Simulation summary

Calculations on the (110) surface of Ag (space group Fm-3m) (10.0 Å film) with PBEsol yield an avg. NN distance rNN of 2.806 angstrom, a film thickness t from the outermost nuclear positions of 8.429 angstrom and a shortest interatomic distance d_min of 2.794 angstrom.
With PBEsol, we obtain for a (100) film of NbAsP (about 8 Å thick (on the ordered crystal's own axes), with Ge for the outermost As) an avg. NN distance rNN of 2.405 angstrom, a thickness excluding van der Waals radii of 6.387 angstrom and a nearest-neighbour distance from a substitution site to the rest of the slab of 2.660 angstrom.
Calculations on a 2D form of AlGaPBr with PBEsol yield an avg. NN distance rNN of 2.457 angstrom, a thickness excluding van der Waals radii of 8.832 angstrom, a length of lattice vector a of 3.600 angstrom, a length of lattice vector b of 4.913 angstrom, a mean separation ⟨d⟩ between aluminum and its 4 closest neighbors of 2.404 angstrom and a mean separation ⟨d⟩ between gallium and its 4 closest neighbors of 2.596 angstrom.
With PBE, we obtain for the (11-20) surface of PdAu (space group R-3m) (4.3 Å film) an avg. NN distance rNN of 2.766 angstrom, a film thickness t from the outermost nuclear positions of 2.831 angstrom and a shortest interatomic distance d_min of 2.657 angstrom.
With PBE, we obtain for the (101̄0) facet of MoGe (space group #191) (10.9-Å-thick slab) an avg. NN distance rNN of 2.609 angstrom, a film thickness t from the outermost nuclear positions of 9.353 angstrom and a shortest interatomic distance d_min of 2.537 angstrom.
Calculations on a sheet of NbMoWS6 (space group P1) (1 layer) with PBE+D3(BJ) yield an avg. NN distance rNN of 2.415 angstrom, a thickness excluding van der Waals radii of 3.115 angstrom and a length of lattice vector a of 5.579 angstrom.
Calculations on the (100) facet of CoNiSi (space group #62) (7.4-Å-thick slab) with PBEsol yield an avg. NN distance rNN of 2.272 angstrom, a film thickness t from the outermost nuclear positions of 6.482 angstrom and a shortest interatomic distance d_min of 2.232 angstrom.
Calculations on the (111) facet of L12 NbRu₃ (9.0-Å-thick slab) with PBE yield an avg. NN distance rNN of 2.630 angstrom, a film thickness t from the outermost nuclear positions of 6.610 angstrom and a shortest interatomic distance d_min of 2.601 angstrom.
With PBEsol, we obtain for the (112̄0) facet of scandium aluminate (space group #160) (11.2-Å-thick slab) an avg. NN distance rNN of 1.873 angstrom, a film thickness t from the outermost nuclear positions of 10.84 angstrom and a shortest interatomic distance d_min of 1.719 angstrom.
Calculations on the (101) surface of CoNiSi4 (space group P4/mmm) (6.2 Å film) with PBEsol yield an avg. NN distance rNN of 2.274 angstrom, a film thickness t from the outermost nuclear positions of 4.448 angstrom and a shortest interatomic distance d_min of 2.252 angstrom.
Calculations on the (110) facet of L10 CoPt (space group #123) (9.5-Å-thick slab) with PBE yield an avg. NN distance rNN of 2.608 angstrom, a film thickness t from the outermost nuclear positions of 7.582 angstrom and a shortest interatomic distance d_min of 2.583 angstrom.
With PBE, we obtain for the (112̄0) facet of Sn₂CGe (space group #160) (4.0-Å-thick slab) an avg. NN distance rNN of 2.236 angstrom, a film thickness t from the outermost nuclear positions of 3.299 angstrom and a shortest interatomic distance d_min of 2.081 angstrom.